DFT results

| Formula | Symmetry | Functional | Theoretical Eg (direct) [eV] |
|---|---|---|---|
| CsH₂I₄Rb | I422, #97 | r2SCAN0+SOC | 5.423 |